Calculated properties

* bare (110)-oriented tungsten surface, ordered monolayer of the phosphonic acid C11H23O3P (R-PO(OH)2 → RPO3H* + ½ H2, R = undec-10-enyl), molecules packed at 4.04 per nm², 2 to a cell: rev-vdW-DF2 (remark: this kind of calculation missed its lab check; such tilts were far too large) tail tilt ⟨θ⟩ from the surface normal 44.5 degrees
* bare (010) facet of the β polymorph of Ga$_2$O$_3$, ordered monolayer of the thiol C18H38S (R-SH → RS* + H*, R = octadecyl, H* on a surface anion), molecules packed at 4.37 per nm², 3 to a cell: rev-vdW-DF2 (remark: this kind of calculation missed its lab check; such tilts were far too large) tail tilt ⟨θ⟩ from the surface normal 38.3 degrees
* unpassivated θ-TaN(0001), Ta-terminated, ordered monolayer of the thiol C4H10S (R-SH → RS* + ½ H2, R = butyl), molecules packed at 3.84 per nm², 2 to a cell: rev-vdW-DF2 (remark: this kind of calculation missed its lab check; such tilts were far too large) tail tilt ⟨θ⟩ from the surface normal 45 degrees
* clean h-La$_2$O$_3$(0001) surface, ordered monolayer of the thiol C4H10S (R-SH → RS* + H*, R = butyl, H* on a surface anion), molecules packed at 3.74 per nm², 2 to a cell: rev-vdW-DF2 (remark: this kind of calculation missed its lab check; such tilts were far too large; includes a rearrangement of the surface) tail tilt ⟨θ⟩ from the surface normal 55 degrees
* hydroxylated m-HfO$_2$($\bar{1}$11) with 2.3 μ1-OH and 2.3 bridging OH per nm², ordered monolayer of the silanetriol C12H28O3Si (O-H* + R-Si(OH)3 → O-Si(OH)2R* + H2O, R = dodecyl), molecules packed at 4.58 per nm², 2 to a cell: rev-vdW-DF2 (remark: this kind of calculation missed its lab check; such tilts were far too large; the silanes aren't cross-linked) tail tilt ⟨θ⟩ from the surface normal 38 degrees
* bare (111)-oriented platinum surface, ordered monolayer of the phosphonic acid C12H11O3P (R-PO(OH)2 → RPO3H* + ½ H2, R = biphenyl-4-yl), molecules packed at 4.28 per nm², 2 to a cell: rev-vdW-DF2 (remark: this kind of calculation missed its lab check; such tilts were far too large) tail tilt ⟨θ⟩ from the surface normal 29 degrees
* bare wurtzite ZnO(10-10), ordered monolayer of the carboxylic acid C12H24O3 (R-COOH → RCOO* + H*, R = 11-hydroxyundecyl, H* on a surface anion), 4.47 molecules per nm², 3 per cell: rev-vdW-DF2 (remark: this kind of calculation missed its lab check; such tilts were far too large) tail tilt ⟨θ⟩ from the surface normal 38 degrees
* bare AlN(10-10), ordered monolayer of the alcohol C8H18O (R-OH → RO* + H*, R = octyl, H* on a surface anion), 4.32 molecules per nm², 2 per cell: rev-vdW-DF2 (remark: this kind of calculation missed its lab check; such tilts were far too large) tail tilt ⟨θ⟩ from the surface normal 44 degrees
* clean rutile TiO$_2$(110), ordered monolayer of the phosphonic acid C11H26NO3P (R-PO(OH)2 → RPO3H* + H*, R = 11-aminoundecyl, H* on a surface anion), molecules packed at 5.23 per nm², 2 to a cell: rev-vdW-DF2 (remark: this kind of calculation missed its lab check; sensitive to the slab's thickness; such tilts were far too large; not every molecule is bonded to the surface; protons moved, so the layer isn't quite the equation's product) tail tilt ⟨θ⟩ from the surface normal 24 degrees
* clean rutile GeO$_2$(110), ordered monolayer of the sulfonic acid C18H38O3S (R-SO3H → RSO3* + H*, R = octadecyl, H* on a surface anion), molecules packed at 3.74 per nm², 2 to a cell: rev-vdW-DF2 (remark: this kind of calculation missed its lab check; sensitive to the slab's thickness; such tilts were far too large) tail tilt ⟨θ⟩ from the surface normal 48.5 degrees
* bare (110)-oriented RuO$_2$ surface, ordered monolayer of the phosphonic acid C12H27O3P (R-PO(OH)2 → RPO3H* + H*, R = dodecyl, H* on a surface anion), molecules packed at 3.4 per nm², 2 to a cell: rev-vdW-DF2 (remark: this kind of calculation missed its lab check; r2SCAN+rVV10's magnetism here may be an artefact; such tilts were far too large; a proton has passed between the heads, so the equation gives their average form; without spin, though the layer may be magnetic) tail tilt ⟨θ⟩ from the surface normal 53 degrees
* unpassivated tetragonal W$_2$N(001) slab with the β-Mo$_2$N structure, ordered monolayer of the carboxylic acid C19H38O2 (R-COOH → RCOO* + ½ H2, R = octadecyl), molecules packed at 3.64 per nm², 2 to a cell: rev-vdW-DF2 (remark: this kind of calculation missed its lab check; such tilts were far too large) tail tilt ⟨θ⟩ from the surface normal 48.5 degrees
* bare (111)-oriented aluminum surface, ordered monolayer of the carboxylic acid C13H10O2 (R-COOH → RCOO* + ½ H2, R = biphenyl-4-yl), molecules packed at 4.15 per nm², 2 to a cell: rev-vdW-DF2 (remark: this kind of calculation missed its lab check; such tilts were far too large) tail tilt ⟨θ⟩ from the surface normal 8.5 degrees
* bare (110)-oriented RuAl surface, ordered monolayer of the carboxylic acid C9H18O2 (R-COOH → RCOO* + ½ H2, R = octyl), molecules packed at 5.32 per nm², 2 to a cell: rev-vdW-DF2 (remark: this kind of calculation missed its lab check; r2SCAN+rVV10's magnetism here may be an artefact; such tilts were far too large) tail tilt ⟨θ⟩ from the surface normal 32 degrees
* bare (001) facet of the β polymorph of Mo$_2$N, ordered monolayer of the thiol C8H18S (R-SH → RS* + ½ H2, R = octyl), molecules packed at 3.69 per nm², 2 to a cell: rev-vdW-DF2 (remark: this kind of calculation missed its lab check; r2SCAN+rVV10's magnetism here may be an artefact; such tilts were far too large) tail tilt ⟨θ⟩ from the surface normal 49.5 degrees
* H-saturated diamond(111) with a single H bonded to each surface C atom, ordered monolayer of the alkene C10H20 (C-H* + R-CH=CH2 → C-CH2CH2R*, R = octyl), molecules packed at 5.21 per nm², 2 to a cell: rev-vdW-DF2 (remark: this kind of calculation missed its lab check; such tilts were far too large) tail tilt ⟨θ⟩ from the surface normal 19.5 degrees
* bare CoSi2(111), ending in a Si-Co-Si trilayer, ordered monolayer of the thiol C12H26S (R-SH → RS* + ½ H2, R = dodecyl), molecules packed at 3.28 per nm², 2 to a cell: rev-vdW-DF2 (remark: this kind of calculation missed its lab check; such tilts were far too large) tail tilt ⟨θ⟩ from the surface normal 52.5 degrees